Mg2Rh9Zn (space group P4/mmm) / r2SCAN meta-GGA / reflectance at 450 nm: 72 % / reflectance at 550 nm: 73 % / reflectance at 633 nm: 79 % / reflectance at 650 nm: 79 %
LaYRh4Ge4 (space group P4/mmm) / r2SCAN meta-GGA / reflectance at 450 nm: 46 % / reflectance at 550 nm: 45 % / reflectance at 633 nm: 51 % / reflectance at 650 nm: 51 %
Ti2RhPdGa2 (space group P-6m2) / r2SCAN meta-GGA / reflectance at 450 nm: 55 % / reflectance at 550 nm: 54 % / reflectance at 633 nm: 57 % / reflectance at 650 nm: 58 %
SrRhIrGe2 (space group P4/nmm) / r2SCAN meta-GGA / reflectance at 450 nm: 52 % / reflectance at 550 nm: 52 % / reflectance at 633 nm: 61 % / reflectance at 650 nm: 62 %